At the LDA level, monoclinic Hg4 O2 S1 Te1 (Cm) shows a N(E) within ~0.4 eV of EF of 0.173 states/eV per atom.
At the HSE06 level, orthorhombic Mo8 Nb1 Ta1 (Cmmm) shows a N(E) within ~0.4 eV of EF of 0.372 states/eV per atom and a Γ-point frequency of the computational cell's topmost phonon branch of 284.5 cm^-1.
According to HSE06, rhombohedral Ge2 In3 Sb3 Sn1 (R3) has a N(E) within ~0.4 eV of EF of 0.316 states/eV per atom, a Γ-point frequency of the computational cell's topmost phonon branch of 165.0 cm^-1 and an energy of mixing ΔE_mix (reference states: InSnSb and InGeSb, both in space group P3m1) of 6.965 meV/atom.
According to BEEF-vdW, monoclinic Al1 Ga3 S2 Se1 Te3 (Cm) has a N(E) within ~0.4 eV of EF of 0.087 states/eV per atom.
At the LDA level, L10 IrMn (P4/mmm) (+5.4% shear deformation between [110] and [001]) shows a N(E) within ~0.4 eV of EF of 1.097 states/eV per atom, a largest local spin magnetic moment μ_spin of 2.236 μB, a strain energy of 29.57 meV/atom and a τ_shear of 14.13 GPa.
According to r2SCAN, orthorhombic Ag3 Ba1 Pb1 (Fmm2) has a N(E) within ~0.4 eV of EF of 0.436 states/eV per atom and a Γ-point frequency of the computational cell's topmost phonon branch of 137.1 cm^-1.
According to PBEsol+D3(BJ), orthorhombic As2 Ga3 In1 Sb2 (Pmm2) has a N(E) within ~0.4 eV of EF of 0.052 states/eV per atom.
At the LDA level, B2 ScRu shows a N(E) within ~0.4 eV of EF of 0.868 states/eV per atom.
At the LDA level, Cr (Pm-3n) shows a N(E) within ~0.4 eV of EF of 0.866 states/eV per atom.
According to PBEsol, orthorhombic Os1 Re1 (Pmma) has a N(E) within ~0.4 eV of EF of 0.658 states/eV per atom, a Voigt–Reuss–Hill shear modulus of 253.4 GPa, a Young's modulus (Voigt–Reuss–Hill average) of 634.4 GPa, a Γ-point frequency of the computational cell's topmost phonon branch of 201.3 cm^-1, a mixing energy relative to Re and Os in the P63/mmc structure of -96.69 meV/atom and a Poisson's ratio νH in the Hill approximation of 0.252.
According to mBEEF, monoclinic Au3 Cu2 Ni6 Zn1 (C2/m) has a N(E) within ~0.4 eV of EF of 0.596 states/eV per atom, a spin polarisation near the Fermi level of -54.46 % and a largest local spin magnetic moment μ_spin of 0.746 μB.
According to HSE12s, Nb8AlGaGe2 (P422) has a N(E) within ~0.4 eV of EF of 0.560 states/eV per atom.